DFT results

Calculations on a two-dimensional (2D) nanosheet of MoZrTaSe6 with r2SCAN yield a calculated band gap of 0.00 eV.
With PBEsol, we obtain for KPb$_{2}$Cl$_{5}$ (space group I4/mcm) (at 3 GPa) a mean electron mass of 0.49 m_e.
Calculations on Ba$_{2}$SrIrO$_{6}$ (space group Fm$\bar{3}$m) with PBE (remark: not the ground state) yield a density of states within about 0.2 eV of the Fermi level of 0.374 states/eV per atom, a spin polarisation near the Fermi level of 27.91 % and a largest spin moment on one atom of 1.215 μB.
With r2SCAN, we obtain for LiBiTiSnO$_{6}$ (space group R3) (uniaxial strain ε = +0.75% along [11$\bar{2}$0]) (remark: doubtful) a hole mass (harmonic mean over directions) of 2.618 m_e.
Calculations on Pb$_{3}$GeSn$_{2}$ (space group P3m1) with PET-MAD-S 1.6 (machine-learned potential) (remark: without LO-TO splitting) yield a top optical phonon of 180 cm-1.
With PBEsol0, we obtain for Pb$_{3}$ZrTi$_{2}$O$_{9}$ (space group Cm) ((001) in-plane biaxial strain of +1%) a calculated smallest direct gap of 4.583 eV.
Calculations on Si2CGe (space group P-4m2) (+2% biaxial strain in the (001) plane) with LDA yield a volume of 15.0 Å³/atom.
With r2SCAN, we obtain for Ga$_{4}$N$_{3}$As (space group P3m1) a volume of 13.8 Å³/atom.
With PBEsol, we obtain for Cu$_{2}$STe (space group P3m1) a volume of 20.1 Å³/atom.
With LDA, we obtain for BaMnAsCl (space group Cm) ((001) in-plane biaxial strain of +1.2%) a largest spin moment on one atom of 3.891 μB.
Calculations on In$_{3}$GaN$_{4}$ (space group Pm) ((001) in-plane biaxial strain of +0.75%) with r2SCAN yield a calculated smallest direct gap of 0.198 eV.
With r2SCAN+rVV10, we obtain for Cr$_{2}$OTeI$_{2}$ (space group Pmm2) a density of 5.438 g/cm³, a mean distance to the nearest neighbour of 2.478 Å, a lattice constant a of 3.515 Å, a lattice constant b of 5.189 Å, a lattice constant c of 8.394 Å and a mean distance from the Te site to its 4 nearest neighbours of 2.674 Å.